* Ag₄Al₃GaTe₈ in Cm, #8: SevenNet-l3i5 (machine-learned potential) volume 32 Å³/atom
* Mo₃TaSe₄Te₄ in Pm, #6: r2SCAN+rVV10 density of states within about 0.4 eV of the Fermi level 0.364 states/eV per atom
* TiNbMo2O6 in R3: DFT (r2SCAN) density of states within about 0.2 eV of the Fermi level 0.199 states/eV per atom, spin polarisation near the Fermi level -90.04 %, largest spin moment on one atom 1.848 μB
* Ga₄SbAs₃ in Cm, #8, -1.5% uniaxial strain along [001]: GFN1-xTB (tight binding) energy relative to the unstrained cell 1.331 meV/atom, uniaxial stress, positive in tension -1.117 GPa
* KAuS₂ in Cmcm, #63: DFT (r2SCAN) volume 32 Å³/atom
* Cd2Zn2SeTe3 in Amm2: DFT (r2SCAN) mean electron mass 0.11 m_e
* Fe₂ZnSi in P4/mmm, #123, +4.5% uniaxial strain along [001]: DFT (PBEsol) orbital moment of the most magnetic element 0.032 μB, energy relative to the unstrained cell 10.04 meV/atom, uniaxial stress, positive in tension 6.130 GPa
* Mn₃GeSn₂ in P6/mmm, #191, spins ferromagnetic: DFT (r2SCAN) energy of formation 0.0 eV/atom
* Li₅NBr₂ in Immm, #71: DFT (PBEsol) volume 17 Å³/atom
* MgMnCu₄Zn₂ in P4/mmm, #123: optPBE-vdW density of states within about 0.4 eV of the Fermi level 0.373 states/eV per atom, largest spin moment on one atom 3.450 μB
* Nb5Ni in Cmmm, -2% uniaxial strain along [001]: DFT (r2SCAN) density of states within about 0.2 eV of the Fermi level 0.961 states/eV per atom, energy relative to the unstrained cell 4.020 meV/atom, uniaxial stress, positive in tension -3.613 GPa
* ZrFeCo₄ in F4̄3m, #216: SevenNet-0 (machine-learned potential) lowest optical phonon at the zone centre (negative if imaginary) 82.84 cm⁻¹
* half-Heusler NiMnSb in F-43m, +0.75% biaxial strain in the (001) plane: WC calculated band gap 0.0 eV; vs experimental value: unstrained NiMnSb (C1_b half-Heusler, F-43m): band gap = 0 eV (metallic, no gap)
* Be5Fe in F-43m, -1.5% uniaxial strain along [001]: DFT (PBEsol) density of states within about 0.2 eV of the Fermi level 0.535 states/eV per atom, spin polarisation near the Fermi level -54.30 %, largest spin moment on one atom 1.267 μB, magnetocrystalline anisotropy (positive for an easy axis) -0.011 meV/atom, magnetocrystalline anisotropy per volume (positive for an easy axis) -0.216 MJ/m³, orbital moment of the most magnetic element 0.091 μB
* IrCo4Ni2 in R3m: BEEF-vdW net moment 1.2 μB/atom
* Al₇P₂As₄Sb in R3m, #160, at 4 GPa: DFT (r2SCAN) volume 22 Å³/atom
* NbPb₂S₅Se in P3m1, #156: hybrid DFT (HSE06) (remark: doubtful: it includes the strain energy of another functional's geometry) energy of formation -0.2 eV/atom
* Sc2TiO in P63/mmc, -1% biaxial strain in the (0001) plane: BEEF-vdW density of states within about 0.2 eV of the Fermi level 0.915 states/eV per atom, energy relative to the unstrained cell 2.698 meV/atom, mean in-plane stress, positive in tension -2.583 GPa
* YWO₄ in Cmmm, #65, +3% biaxial strain in the (010) plane: DFT (r2SCAN) longest distance from W to its first shell of neighbours 2.072 Å, strain normal to the (010) plane -1.442 %
* CdTiN₂ in I4̄2d, #122: DFT (r2SCAN) elastic constant C13 130.5 GPa, elastic constant C33 180.7 GPa, elastic constant C44 67.95 GPa, Poisson's ratio (Hill average) 0.352, longitudinal speed of sound in a polycrystal 6.218 km/s, transverse speed of sound in a polycrystal 2.970 km/s
* Mn₂AlPt in P4/mmm, #123: HISS (remark: not the ground state) volume 15 Å³/atom
* Sc₄Hf₂TlIn in P4/mmm, #123, -0.75% biaxial strain in the (001) plane: DFT (r2SCAN) lattice constant a 3.283 Å, lattice constant c 33.87 Å, density 7.789 g/cm³, mean distance to the nearest neighbour 3.130 Å, shortest distance from Hf to its first shell of neighbours 3.161 Å, longest distance from Hf to its first shell of neighbours 3.283 Å
* BaSrTl₂I₆ in R3, #146: SCAN hole mass (harmonic mean over directions) 0.966 m_e, median energy of the optical transitions 6.142 eV
* Be₂Ge₂P₃Sb in C2, #5, on the lattice of Be2Ge2P3As: DFT (r2SCAN) bulk modulus 104 GPa